First-principles data

## bare Ru(0001), surface Ru atom (bonded to 9 Ru, and to Cl of the adsorbate; level with the adsorbate-free surface's top heavy atom; one of 5 alike) beside reacted WOCl4 (split into Cl3OW (on Ru) and Cl (on Ru)), coverage 0.99 per nm²
r2SCAN on r2SCAN+rVV10 geometries results
remark: other products may be lower
Bader charge of Ru (ground state): 0.09 e
Bader charge of Ru (with the core hole, counting its charge): -0.20 e
range of the initial-state Ru 3d5/2 shifts over the like atoms (highest less lowest): 0.08 eV